At the DFT (PBE) level, MnZnTiO₄ in Imma (under uniaxial strain of +1.5% in the [001] direction) shows a net magnetization of 0.7 μ_B/atom.
At the DFT (PBEsol) level, MnRu₂NiAl₄ in Cmmm shows a net magnetization of 0.3 μ_B/atom.
Experiment gives Ni (Fm-3m) a saturation moment per atom of 0.6 μB (bulk). According to DFT (PBE), Ni in P6₃/mmc has a net magnetization of 0.6 μ_B/atom.
At the DFT (r2SCAN) level, CaMn₆O₈ in Fm-3m shows a net magnetization of 1.7 μ_B/atom.
At the hybrid DFT (HSE06) level, a sheet of MnCl₃ shows a net magnetization of 1.0 μ_B/atom.
At the WC level, CoPtFe₂ in Pmmm shows a net magnetization of 1.8 μ_B/atom.
According to DFT (r2SCAN), Ni₄TiSiO₈ in F-43m has a net magnetization of 0.6 μ_B/atom.
Experiment gives Mn4N (Pm-3m) a saturation moment per atom of 0.24 μB. At the AM05 level, Mn₄N in Pm-3m shows a net magnetization of 0.3 μ_B/atom.
According to DFT (PBEsol), FePt2Mn in Pmmm (-1% uniaxial strain along [010]) has a net magnetization of 0.0 μ_B/atom.
At the DFT (LDA) level, TiVO₄ in I-4m2 shows a net magnetization of 0.1 μ_B/atom.
According to vdW-DF-cx, Pb2TiRuO6 in Pmm2 (+1.6% biaxial strain in the (001) plane) has a net magnetization of 0.0 μ_B/atom.
According to DFT (PBE), WMn in Cmmm has a net magnetization of 0.7 μ_B/atom.
At the MS2 level, a sheet of CrSBr (uniaxially strained in-plane by +2.4%, normal to a shortest lattice vector) shows a net magnetization of 1.0 μ_B/atom.
According to optB88-vdW, CuF₂ in Pbca (under uniaxial strain of +1% in the [100] direction) has a net magnetization of 0.0 μ_B/atom.
Experimentally, BiFeO3 (perovskite) has a saturation moment per atom of 0.01 μB (in a saturating field, 5 K, weak ferromagnetism of canted antiferromagnet, epitaxial film, SQUID magnetometry). At the DFT (PBE) level, BiFeO3 in R3c (+1% biaxial strain in the (0001) plane, other dimensions held) (remark: not the ground state) shows a net magnetization of 0.9 μ_B/atom.
According to PBEsol+U, rhombohedral FeF₃ (shear strain of +1.12% between the [11-20] and [1-100] directions) has a net magnetization of 0.0 μ_B/atom.
At the DFT (PBEsol) level, HfTiV₂O₈ in Pm (under biaxial strain of +0.8% in the (010) plane) shows a net magnetization of 0.2 μ_B/atom.
At the DFT (PBEsol) level, AlCo in P-6m2 (lattice parameters set to TiCo values) shows a net magnetization of 0.3 μ_B/atom.
At the PBE+U level, Eu₂Ni₂Tl in P4/mbm shows a net magnetization of 2.8 μ_B/atom.
At the DFT (PBE) level, orthorhombic MnNiGe (under uniaxial strain of +3.6% in the [010] direction) shows a net magnetization of 1.0 μ_B/atom.
At the DFT (LDA) level, 1T-CrS₂ shows a net magnetization of 0.7 μ_B/atom.
At the DFT (r2SCAN) level, CeAlSn in I41md shows a net magnetization of 0.4 μ_B/atom.
According to DFT (PBEsol), MnCoSb₄ in P2/m (under uniaxial strain of -2% in the [100] direction) has a net magnetization of 0.3 μ_B/atom.
According to LDA+U, Na4FeO3 in Cc (+2% uniaxial strain along [001]) has a net magnetization of 0.5 μ_B/atom.